First-principles data

Task: estimate the r2SCAN+rVV10 result for the La3Fe2N3P2(100) surface [#139] (film thickness 7.5 Å).
Answer: WF 2.84 eV

Q: What does r2SCAN+D3(BJ) give for a sheet of CeH2P2O6 [P-3m1] (1 layer)?
A: The vertical height h between the lowest and highest atoms is 6.212 Å and the cell length a is 5.715 Å.